Simulation summary

the Ru(0001) surface step N2O(a) → N2(a) + O(a) (1.9 MeCp/nm² preadsorbed) (in-plane cell area 1.59 nm²) was studied in RPBE//rev-vdW-DF2 (remark: not checked against measurements), where its reaction energy (each species adsorbed separately) equals -2.90 eV.

the reaction Si2H6* → 2 SiH3* on Mo(321) precovered with 10.8 F per nm² (1.11 nm² cell) was studied in r2SCAN+rVV10//rev-vdW-DF2 (remark: not checked against measurements; an adsorbate has partly split; an adsorbed state may be short-lived; it may split as it lands; the layer rearranges into a higher form than its reference, and a lower one may exist), where its reaction energy (each species adsorbed separately) equals -0.40 eV.

the reaction SiOC(CH3)(CHC(CH3)(O))* → acac* + Si* on Pt(111) (acac: acetylacetonate) was studied in rev-vdW-DF2 (remark: not checked against measurements), where its reaction energy (each species adsorbed separately) equals 0.68 eV.

the reaction CHCHCCHCHCHCCH* + O* → CHCHCCHCHCHCC* + OH* on Rh(100) was studied in r2SCAN+rVV10//rev-vdW-DF2 (remark: not checked against measurements), where its reaction energy (each species adsorbed separately) equals 0.14 eV.

Within r2SCAN+rVV10//rev-vdW-DF2, SiHOC(CH3)(CHC(CH3)(O))(a) → SiOC(CH3)(CHC(CH3)(O))(a) + H(a) on iridium(100) (remark: not checked against measurements) is found to have a reaction energy (each species adsorbed separately) of -0.51 eV.

Within rev-vdW-DF2//r2SCAN+rVV10, the etch step (*Si)2SiCl2 → the surface without it + SiCl2(g) (SiCl2 leaving; once the site has reacted with 1 HCl) on (100) surface of Si0.5Ge0.5 in the 2×1 reconstruction with one Cl at each end of every dimer (at the Si that starts bonded to Cl at 2.06, Cl at 2.07, Si at 2.36 and Si at 2.38 Å, whose 2.36 Å bond breaks, whose 2.38 Å bond breaks, 1.22 nm² cell) (remark: r2SCAN+rVV10 missed its lab check on desorption; includes the strain of a crowded layer; one random arrangement of the alloy; other bonds change too) is found to have a reaction energy (to the separated products) of 2.44 eV and a desorption energy of the gaseous product of 0.75 eV.

Within r2SCAN+rVV10//rev-vdW-DF2, the reaction MoF6* + SiH3* → MoF5* + SiH3F* on Mo/Si-terminated tetragonal MoSi2(110) (remark: this method puts whole depositions too far uphill) is found to have a reaction energy (each species adsorbed separately) of -2.06 eV.

*AlH3Cl → *AlH3 + *Cl on NiAl(100) (Al-terminated) was studied in optB88-vdW//rev-vdW-DF2 (remark: this method puts whole depositions too far uphill), where its reaction energy (each species adsorbed separately) equals -0.14 eV.

The reaction Si-O + HCl → Si-Cl + H-O of one molecule with one Si-O bond in densified amorphous SiO2 (at one 1.65 Å bond picked for a low transition state, with the attacked Si bonded to 4 O, and the leaving O to 2 Si at an angle of 116° to the bond) was studied in r2SCAN on r2SCAN+rVV10 geometries (remark: the same calculation in r2SCAN+rVV10 missed its lab check on reaction energies; the glass is a bond-switching model), where its reaction energy (from the free gas and the empty glass, negative if favourable) equals 0.67 eV.

Within optB88-vdW//rev-vdW-DF2, the cleavage of AlHCl* into AlH* and Cl* on the Al/Cu-terminated (101) surface of θ-phase CuAl2 (remark: this method puts whole depositions too far uphill) is found to have a reaction energy (each species adsorbed separately) of 0.17 eV.